{"formula": "CsO2Cl", "sg": "#63", "case": "(100) plane strained biaxially by +1.5%", "xc": "HSE06", "largest Cs–ligand distance in the first coordination shell [Å]": 3.395, "strain perpendicular to the (100) plane [%]": -1.266}
{"formula": "CsY5S8", "sg": "#12", "case": "(001) plane strained biaxially by -3.6%", "xc": "r2SCAN", "largest Cs–ligand distance in the first coordination shell [Å]": 4.153, "strain perpendicular to the (001) plane [%]": 2.777}
{"formula": "CsAlTe2", "sg": "#71", "case": "at p = 6 GPa", "xc": "HSE06", "largest Cs–ligand distance in the first coordination shell [Å]": 3.756, "ΔV/V [%]": -26.54}
{"formula": "ordered Cs0.5Rb0.25K0.25CdSb", "sg": "#12", "case": "at p = 4 GPa", "xc": "r2SCAN", "largest Cs–ligand distance in the first coordination shell [Å]": 3.920, "ΔV/V [%]": -14.08}
{"formula": "Cs2UO2Cl4", "sg": "#12", "xc": "r2SCAN", "largest Cs–ligand distance in the first coordination shell [Å]": 3.924}
{"formula": "CsYHgSe3", "sg": "#63", "case": "[010] axis strained uniaxially by +0.75%", "xc": "HSE06", "largest Cs–ligand distance in the first coordination shell [Å]": 4.270, "mean transverse strain ε_trans [%]": -0.095}
{"formula": "CsPbI3", "sg": "#63", "xc": "r2SCAN", "largest Cs–ligand distance in the first coordination shell [Å]": 4.041}
{"formula": "Cs4IrS4", "sg": "#12", "case": "[100] axis strained uniaxially by +1.5%", "xc": "HSE06", "remark": "not the ground state", "largest Cs–ligand distance in the first coordination shell [Å]": 4.064, "mean transverse strain ε_trans [%]": -0.685}
{"formula": "CsKMoOF5", "sg": "#44", "case": "(010) plane strained biaxially by +2%", "xc": "HSE06", "largest Cs–ligand distance in the first coordination shell [Å]": 3.433, "strain perpendicular to the (010) plane [%]": -1.217}
{"formula": "Cs2NiRhS4", "sg": "P2/c", "case": "-3% uniaxial strain along [010]", "xc": "r2SCAN", "largest Cs–ligand distance in the first coordination shell [Å]": 3.707, "mean transverse strain ε_trans [%]": 0.759}